Calculated properties

compound	system	functional	remark	result
clean Ge(001)-(2×1)	reaction BH3(g) → BH2* + H* (dissociative adsorption; BH2 goes to the Ge atom and H to the Si atom) at the two atoms of one dimer (bare Ge and bare Si), A = 2.56 nm² per surface cell	HSE06-D3(BJ)//r2SCAN+rVV10	r2SCAN+rVV10 missed its lab check on barriers; other bonds change too	ΔE‡_rev 0.28 eV
otherwise H-covered Si(001) with a (2×1) reconstruction	reaction SiCl3* + H* → SiCl2* + HCl(g) (elimination from an adsorbed fragment; the group's Cl leaves with the other site's H) at neighbouring atoms of two dimers in one row (Si-SiCl3 and Si-H), A = 2.36 nm² per surface cell	HSE06-D3(BJ)//r2SCAN+rVV10	not checked against measurements; a lower path may exist; the path's product lies well above the lowest	reverse activation energy from the adsorbed products 0.12 eV; overall reaction barrier, maximum energy rise from any state to a subsequent state, including product desorption 3.46 eV
α-cristobalite SiO2(101) with 4.9 single silanols per nm²	reaction O-Hf(NEtMe)3* + H2Se → O-Hf(NEtMe)2(SeH)* + HNEtMe (co-reactant's ligand exchange; following O-H* + Hf(NEtMe)4 → O-Hf(NEtMe)3* + HNEtMe; the grafted Hf is bonded to one O and one OH of the surface), 1.63 nm² cell	ωB97M-V//r2SCAN+rVV10	r2SCAN+rVV10 missed its lab check on barriers; a lower path may exist; other bonds change too	reverse activation energy from the adsorbed products 1.05 eV